First-principles data

Q: What does r²SCAN give for the (001) surface of TaSiAs (P4/nmm)?
A: The surface energy per unit area is 0.93 J/m^2.